Q: What does MACE-MPA-0 (machine-learned potential) give for the (010) surface plane of CHfN₂Ti₂ in #71 (film thickness 4.4 Å)?
A: The surface formation energy is 1.75 J/m².

Q: What does PBEsol+D3(BJ) give for the (001) surface of rock-salt CaTe in Fm-3m (12.6 Å film) (remark: doubtful: it includes the strain energy of another functional's geometry)?
A: The surface formation energy is 0.62 J/m².

Task: estimate the r2SCAN result for the (10-10) surface of TiS in P63/mmc (13.8 Å film).
Answer: surface formation energy 1.18 J/m²

Task: estimate the PET-OMat-S (machine-learned potential) result for the (112̄0) surface plane of CdGeN₂ (cadmium germanium nitride) in #156 (film thickness 4.9 Å).
Answer: surface formation energy 0.73 J/m²

Task: estimate the r2SCAN result for the (010) surface plane of NaNO₂ (sodium nitrite) in #44 (film thickness 13.6 Å).
Answer: surface formation energy 0.45 J/m²

Q: What does SevenNet-l3i5+D3(BJ) (machine-learned potential) give for the (010) surface plane of ordered In₀.₂₅Ga₀.₇₅As in #8 (film thickness 4.1 Å)?
A: The surface formation energy is 0.62 J/m².

Task: estimate the PBEsol+D3(BJ) result for the (110) surface of β-HgS in F-43m (4.2 Å film) (remark: doubtful: it includes the strain energy of another functional's geometry).
Answer: surface formation energy 0.39 J/m²

Task: estimate the LDA result for the (112̄0) surface plane of Sr₂N (strontium subnitride) in #166 (film thickness 9.5 Å) (remark: doubtful: it includes the strain energy of another functional's geometry).
Answer: surface formation energy 0.70 J/m²

Q: What does PET-MAD-S 1.6 (machine-learned potential) give for the (100) surface of SrPd2As2 in I4/mmm (4.4 Å film)?
A: The surface formation energy is 0.76 J/m².

As measured, Fe2O3 (haematite, R-3c) has a mean surface energy of 1.357 J/m² (surface free energy in vacuo).
Q: What does PBEsol give for the (0001) surface of Fe2O3 in R-3c (4.4 Å film) (remark: doubtful)?
A: The surface formation energy is 1.18 J/m².

Q: What does SevenNet-0 (machine-learned potential) give for the (010) surface plane of Al₂LiNaO₄ in #12 (film thickness 4.3 Å)?
A: The surface formation energy is 1.71 J/m².

Q: What does PBEsol give for the (112̄0) surface plane of ordered Mg₀.₅Zn₀.₅Te in #156 (film thickness 6.6 Å)?
A: The surface formation energy is 0.32 J/m².